Simulation summary

| Crystal | Symmetry | Case | Method | Remark | E_f [eV atom⁻¹] |
|---|---|---|---|---|---|
| orthorhombic Sn2Ag2Sr | Pmmn | - | PET-OMat-S (machine-learned potential) | - | -0.37 |
| hexagonal VTi3C2P2 | P-6m2 | P-6m2 site ordering, fraction of unlike pairs = 15% | TM | doubtful: it includes the strain energy of another functional's geometry | -1.03 |
| LaPt4Si | Cmmm | - | vdW-DF-cx | - | -0.91 |
| tetragonal Li2MgSiTe4 | I-42m | - | LDA | doubtful: it includes the strain energy of another functional's geometry | -0.58 |
| rhombohedral Pd3Se2 | R32 | - | HSE06 | - | -0.40 |
| monoclinic AgV | P2_1/m | - | mBEEF | doubtful: it includes the strain energy of another functional's geometry | 0.20 |
| tetragonal LaO2 | I4_1/amd | - | PBEsol | doubtful: a missing or small moment may come from starting with too little spin, or none | -2.53 |
| tetragonal Zn3Rh4P | I4/mmm | - | PBEsol | - | -0.50 |